First-principles data

* h-BN, (C(N) + Hᵢ) complex, at the measured lattice, charge -1, spin 1/2, about C3v symmetry, nucleus: B with 3 N at 1.45 Å, 3.32 Å from the atom with the most spin, mean of 3 alike: r2SCAN on HSE06 geometries (remark: this charge is never the stable one; in a test radical the isotropic part was over 25% off the all-electron value) isotropic ¹¹B hyperfine coupling a 3.41 MHz, axial ¹¹B hyperfine coupling b (A∥ = a + 2b) 1.50 MHz